With RPBE, we obtain for diffusion of the pair of substitutional Al and a vacancy on Ta sites along the (0001) twin boundary in WC-type TaN (remark: not checked against measurements; not relaxed in its magnetic state) a migration barrier along the easiest direction, referenced to bulk of 0.09 eV and a migration barrier in the easiest direction minus the bulk's, plus the segregation energy of -1.23 eV.
With PBEsol on r2SCAN geometries, we obtain for an extra Rh atom in amorphous Al3O3N (mean over cells' lowest sites) (remark: not checked against measurements; a learned potential made the glass) a (3+/2+) thermodynamic transition level above the valence band edge of 0.12 eV, a (2+/1+) thermodynamic transition level above the valence band edge of 0.55 eV and a (1+/1-) thermodynamic transition level above the valence band edge of 2.10 eV.
Calculations on a C atom (bonded to 3 H and Al; one of 2 alike) of intact adsorbed AlMe2(OiPr) on Si(100)-(2×1), with one NH2 and one H on each dimer, and every NH2 on the same side of the row (coverage 0.85 per nm²) with HSE06 ΔSCF on r2SCAN+rVV10 geometries (remark: not checked against measurements) yield a ΔBE(C 1s) vs. C bonded to 3 H and Al in AlMe2(OiPr)(g) of -2.23 eV.
Calculations on a Ga atom (bonded to 4 O and 1 H; to 4 O without the defect; 1.86 Å from the defect) at an O vacancy with one H 2.4 Å away (charge -1; as H on metal; the missing O was bonded to 1 Ga and 2 Zn; the metals nearest to the vacant site are Ga at 1.4 Å, Zn at 1.6 Å, Zn at 1.7 Å, Ga at 3.3 Å and Ga at 3.4 Å) in amorphous Ga-Zn mixed oxide with a molar Ga-to-Zn ratio of 1:1 with r2SCAN meta-GGA (remark: not checked against measurements; a learned potential made the glass; metals trap two of the electrons; without the cell's charged background, about 0.2 eV higher per unit of positive charge; with the core hole its sign may differ) yield an initial-state Ga 1s core-level shift (CLS) from the mean Ga binding energy in the defect-free film of -0.39 eV and an initial-state ΔBE(Ga 1s) vs. the same atom without the defect of -0.45 eV.
With HSE06 hybrid DFT, we obtain for the C self-interstitial neighboring a substitutional Ti impurity at the Si site (Cᵢ–Ti(Si)) in 4H-SiC (4H polytype, charge +1, spin 1/2, on the quasi-cubic site of Si, about Cs symmetry, nucleus: C with 1 C at 1.29 Å, 2 Si at 1.89 Å and 1 Ti at 2.31 Å, with the most spin) (remark: this charge is never the stable one) a principal ¹³C hyperfine coupling constant of smallest magnitude of 3.78 MHz, a principal ¹³C hyperfine coupling constant of intermediate magnitude of 3.87 MHz, a ¹³C hyperfine principal value Azz (largest in magnitude) of 87.6 MHz and a core-polarization contribution to the ¹³C isotropic hyperfine coupling constant of -31.4 MHz.
With HSE06 hybrid DFT, we obtain for an As vacancy with added F near the interface of pseudomorphic In0.5Ga0.5As on InP(001) (0.8 Å into the In0.5Ga0.5As from interface 1) (remark: one site in one model; its depth differs with its charge) a net spin magnetic moment in charge state 0 of 0.00 μ_B, a shortest interatomic distance from the F atom to a bonded neighbour, Ga, charge state 0 of 1.917 Å and an intrinsic atomic orbital (IAO) partial charge of F in charge state 0 of -0.53 e.
With r2SCAN meta-GGA, we obtain for an In atom (bonded to 6 O; 3.18 Å from the defect) at interstitial H (charge +1; as a hydroxyl; nearest metals In at 2.5 Å, In at 2.6 Å, In at 2.8 Å, Ga at 2.8 Å and In at 3.1 Å) in amorphous In-Ga oxide (In:Ga = 2:1) (remark: such values missed their lab check, which had only other elements; a learned potential made the glass) a QCC C_Q for In-115 of -205 MHz and an asymmetry parameter η of the electric field gradient tensor of 0.12.
Calculations on the reaction Ti-O + HCl → Ti-Cl + H-O of one molecule with one Ti-O bond in amorphous SrTiO3 (mean over 3 typical bonds) with r2SCAN on r2SCAN+rVV10 geometries (remark: the same calculation in r2SCAN+rVV10 missed its lab check on reaction energies; a learned potential made the glass; the search is unsure in glasses with a metal; at some sites the attacked bond doesn't fully break; at some sites it includes a lasting rearrangement of the glass) yield a ΔEr with respect to the isolated gas molecule and the empty glass host (exothermic if < 0) of 0.40 eV.
Calculations on cubic BN (F-43m) with Se on 1.56% of the N sites (1.3×10²¹ cm⁻³) (periodic array of neutral dopants, at the undoped r2SCAN lattice, no spin-orbit coupling) with LAK on r2SCAN geometries (remark: the same calculation in HSE06 missed its lab check) yield a rigid-band conductivity effective mass of the pure host at the same free-electron density of 0.426 mₑ and an unscreened plasma energy of the undoped host in the rigid-band approximation at the same electron concentration of 2.07 eV.
With HSE06 hybrid DFT, we obtain for a substitutional Zn impurity at the Ga site neighboring a substitutional In impurity at the Ga site (Zn(Ga)–In(Ga)) in monoclinic Ga₂O₃ (charge 0, spin 1/2, on the Ga site with 4 O at a mean 1.84 Å and the Ga site with 6 O at a mean 2.00 Å, about Cs symmetry, nucleus: Ga with 6 O at 1.92 to 2.08 Å, 2.05 Å from the atom with the most spin, mean of 2 alike) a CQ(⁶⁹Ga) of 14.9 MHz, a ηQ of 0.48, a net spin within the atom's Voronoi cell of -0.006 electrons, a s-orbital spin population in the atom's PAW sphere of -0.003 electrons and a Np↑ − Np↓ in the atom's PAW sphere of -0.006 electrons.
Calculations on a Ga atom (bonded to 4 O; 3.58 Å from the defect) at an O vacancy (charge 0; the missing O was bonded to 1 In, 1 Ga and 1 Zn; nearest metals In at 1.3 Å, Ga at 1.7 Å, Zn at 3.2 Å, In at 3.4 Å and Zn at 3.5 Å) in amorphous In-Ga-Zn oxide (In:Ga:Zn = 1:2:1) with r2SCAN meta-GGA (remark: not checked against measurements; a learned potential made the glass; includes a lasting rearrangement of the glass; with the core hole its sign may differ) yield an initial-state Ga 1s core-level shift (CLS) from the mean Ga binding energy in the defect-free film of 0.04 eV and an initial-state ΔBE(Ga 1s) vs. the same atom without the defect of 0.09 eV.
Calculations on Ga on Be's site in wurtzite BeO (space group P63mc) (charge -1, no free-carrier scattering, 1e20 defects/cm³, averaged over directions) with r2SCAN + T-matrix and Boltzmann transport (remark: this method missed its lab check on dopants that give free carriers; the defect's scattering is probably a little low) yield a κph at 300 K for a 20 nm phonon-boundary scattering length of 36.8 W/(m K), a κph at 300 K for a 100 nm phonon-boundary scattering length of 66.3 W/(m K) and a κph at 300 K for a 1000 nm phonon-boundary scattering length of 89.9 W/(m K).
Calculations on a Zn atom (bonded to 4 O; 3.42 Å from the defect) at an O vacancy holding one H (charge +1; as H on metal; the missing O was bonded to 1 Ga and 2 Zn; nearest metals Ga at 1.9 Å, Zn at 1.9 Å, Zn at 2.5 Å, Ga at 3.3 Å and Zn at 3.4 Å) in a-InGaZnO (In:Ga:Zn = 1:1:2) with LAK on r2SCAN geometries (remark: such values missed their lab check; a learned potential made the glass; the sign means little, as η is near 1) yield a ⁶⁷Zn C_Q of -11.4 MHz.
Calculations on substitutional Be on the In site at the In core of a Lomer dislocation in cubic indium phosphide (InP) (space group F4̄3m) (Burgers vector 1/2⟨110⟩, line along ⟨110⟩, glide plane (001), core structure: 5/7 ring, one defect per 16.7 Å of line) with HSE06 on r2SCAN geometries (remark: not checked against measurements; the crystal between the cell's cores is strongly sheared) yield a ground-state charge of the core-segregated defect with EF at the middle of the band gap of 1 e and an equilibrium charge state q in the bulk for EF = E_VBM + Eg/2 of -1 e.
Calculations on a wurtzite-phase GaN (0001) layer between two grounded N-terminated VN (111) contacts (single-domain film of 8 cation layers, sharp interfaces, rocksalt VN electrodes strained to the film lattice) with RPBE on r2SCAN+rVV10 geometries (remark: the same calculation in r2SCAN+rVV10 missed its lab check; an electrode reconstructed; sensitive to spin; includes any change in the interface's bonding) yield a change in electron barrier height on polarisation reversal (pointing away from the electrode minus towards it) of -0.26 eV.
Calculations on the reaction 1/2 Cl2(g) → Cl(surface) on initially clean RuAl(110) after adsorption of 16.0 Cl atoms per nm² (A = 1.00 nm² per surface cell) with RPBE//r2SCAN+rVV10 (remark: r2SCAN+rVV10 missed its lab check; a rebuilt layer, which a real surface needn't reach; r2SCAN+rVV10's magnetism here may be an artefact) yield an average reaction energy from 12.0 per nm² to this coverage of -1.29 eV.
With harmonic transition-state theory on RPBE//rev-vdW-DF2, we obtain for the reaction SiHCl3* → SiHCl2* + Cl* on Si-terminated C54-TiSi2(111) precovered with 3.9 (Cp) per nm² (lateral cell area: 1.82 nm²) (remark: the layer has a lower arrangement that the search missed; the reactant is unbound in this method, so this means little) a log10(kf/s⁻¹) at 200 °C of -21.3, a log10(kf/s⁻¹) at 300 °C of -15.5 and a log10(kf/s⁻¹) at 400 °C of -11.5.
With optB88-vdW//rev-vdW-DF2, we obtain for the reaction CH3* → CH2* + H* on Al-terminated Ni2Al3(10-11) (remark: the same calculation in rev-vdW-DF2 missed its lab check) an activation energy from the adsorbed reactant of 1.49 eV.
With RPBE on rescaled r2SCAN geometries, we obtain for a single B atom inserted into amorphous TiSi (in one cell, at the most stable site, with nearby atoms Si 2.06, Si 2.08, Ti 2.19, Ti 2.26, Ti 2.27, Ti 2.37, Ti 2.38 Å away, without zero-point energy) (remark: not checked against measurements; a learned potential made the glass) a heat of solution per atom at the most favorable site, relative to α-rhombohedral B of -0.69 eV.
Calculations on cubic ruthenium silicide (RuSi) (space group Pm3̄m) ((112)[1̄1̄1] shear loading, all other σij = 0) with r2SCAN meta-GGA yield a length of the most stretched Ru–Ru bond at 0% shear strain of 2.913 Å, a length of the most stretched Ru–Ru bond at 1.4% shear strain of 2.926 Å, a length of the most stretched Ru–Ru bond at 3.5% shear strain of 2.948 Å, a length of the most stretched Ru–Ru bond at 7% shear strain of 2.993 Å, a length of the most stretched Ru–Ru bond at 10.5% shear strain of 3.045 Å and a length of the most stretched Ru–Ru bond at 14% shear strain of 3.103 Å.
With RPBE//rev-vdW-DF2, we obtain for the reaction SiCl2N(CH3)2* → SiClN(CH3)2* + Cl* on Co/Si-terminated CoSi2(110) (remark: the top lies below the separated reactants or products) an activation energy from the adsorbed reactant of 0.09 eV.
With r2SCAN meta-GGA, we obtain for Pd on Al's site in NbAl3 (space group I4/mmm) (the lowest of the inequivalent sites) (remark: not checked against measurements) a Pd impurity formation energy, referenced to bulk Pd and bulk Al of -0.01 eV.
Calculations on monoclinic (P21/c) ZrO2 with Ca on 6.25% of the cation sites and Ta on 12.5% of the cation sites (stress-free, one quasi-random Zr26Ta4Ca2O64 cell) with r2SCAN meta-GGA (remark: not checked against measurements) yield a ΔE relative to the polar Pca2_1 phase of -60.8 meV per formula unit.
Calculations on an O atom (bonded to 1 Al at 1.77 Å, 1 Hf at 2.10 Å and 1 Zr at 2.10 Å; 4.8 Å from the defect's centre; 0.1 Å into the orthorhombic Hf0.5Zr0.5O2 from the interface) at interstitial O (charge -2; 3.4 Å into the amorphous Al2O3 from the interface) in a stack of orthorhombic Hf0.5Zr0.5O2(100) on amorphous Al2O3 with HSE06 ΔSCF (remark: atoms' shifts narrowly missed their lab check; one small model of the interface; the alloy is an ordered stand-in; includes a wider rearrangement of the stack; a lower structure may be missing) yield an O 1s core-level binding-energy shift relative to the mean line inside the defect-free orthorhombic Hf₀.₅Zr₀.₅O₂ of -0.35 eV.
Calculations on the etch step (*Ge)(*GeH)2GeH + Br(g) → (*Ge)(*GeH)2Ge• + HBr(g) (Br• taking H) on H-terminated Ge(110) (one H per surface Ge atom) (1.36 nm² slab model) with HSE06-D3(BJ)//r2SCAN+rVV10 (remark: not checked against measurements; other bonds change too) yield a desorption energy E_des of the volatile product of 0.34 eV.
Calculations on a free-standing 0.45 nm diameter [001] nanowire of Pt2Si (space group I4/mmm) (6 atoms per repeat, as Pt4Si2) with PBEsol on rescaled r2SCAN geometries (remark: partly reconstructed from the ideal cut) yield a broadened density of states at the Fermi level (EF in the band gap) of 0.299 states/(eV atom).
Calculations on a substitutional Cr impurity at the Al site (Cr(Al)) in α-Al₂O₃ (charge -2, spin 5/2, about C3 symmetry, nucleus: Al with 6 O at 1.80 to 2.10 Å, 2.87 Å from the atom with the most spin, mean of 3 alike) with HSE06 hybrid DFT (remark: the isotropic part lacks core polarization) yield an isotropic ²⁷Al HFCC of 0.33 MHz and a ²⁷Al anisotropic hyperfine constant b (A∥ = a + 2b) of 0.78 MHz.
With HSE06 hybrid DFT, we obtain for a substitutional Zr impurity at the La site neighboring a substitutional Al impurity at the La site (Zr(La)–Al(La)) in hexagonal La₂O₃ (space group P3̄m1) (charge 0, spin 1/2, about Cs symmetry, nucleus: Zr with 5 O at 2.05 to 2.34 Å and 1 Al at 3.12 Å, part of the defect and with the most spin) (remark: not checked against measurements; this charge is never the stable one) a ⁹¹Zr nuclear quadrupole coupling constant (NQCC) of -71.9 MHz and a ηQ of 0.26.
Calculations on the reaction Hf(N(CH3)2)3(NH2)* → Hf(HN(CH3)2)(N(CH3)2)2(NH)* on Hf/N-terminated HfN(100) with r2SCAN+rVV10//rev-vdW-DF2 (remark: this method puts whole depositions too far uphill) yield a ΔrE for separately adsorbed species of 0.49 eV.
With r2SCAN meta-GGA, we obtain for Cᵢ diffusion in trigonal niobium nitride (Nb₂N) (space group P3̄1m) (kick-out ground state (C substituting for N, the N ejected), highest-energy transition state for 2D diffusion within the (001) plane, 6 Nb neighbours of C) a QTAIM atomic charge q(C) of -1.54 e and a V_Bader(C) of 11.3 Å3.
With r2SCAN molecular dynamics, we obtain for a lattice P atom given an initial recoil energy in cubic gallium phosphide (GaP) (space group F4̄3m) (PKA coordinated by 4 Ga, 144-atom supercell, 0 K, recoil direction [0.17 -1 0.01], 48° from the direction to a bonded neighbor, impact parameter 1.6 Å with the Ga atom 4.2 Å ahead, single trajectory, PKA energy 17.2 eV) a displacement of the primary knock-on atom from its lattice site at 38.73 fs of 2.97 Å, a displacement of the primary knock-on atom from its lattice site at 57.15 fs of 3.53 Å, a displacement of the primary knock-on atom from its lattice site at 88.67 fs of 4.37 Å, a displacement of the primary knock-on atom from its lattice site at 130.3 fs of 5.23 Å, a displacement of the primary knock-on atom from its lattice site at 197.57 fs of 6.22 Å and a displacement of the primary knock-on atom from its lattice site at 288.86 fs of 6.38 Å.
With DD-PBE0 on HSE06 geometries, we obtain for a Si-site vacancy neighboring a substitutional P impurity at the Si site (V(Si)–P(Si)) in tetragonal HfSiO₄ (space group I4₁/amd) (charge 0, spin 1/2, about C1 symmetry, nucleus: O with 2 Hf at 1.94 to 1.97 Å, 2.5 Å from the atom with the most spin) an isotropic hyperfine parameter a for ¹⁷O of -17.9 MHz, an anisotropic part b of the ¹⁷O hyperfine interaction (A∥ = a_iso + 2b) of -5.27 MHz and a net spin within the atom's Voronoi cell of 0.029 electrons.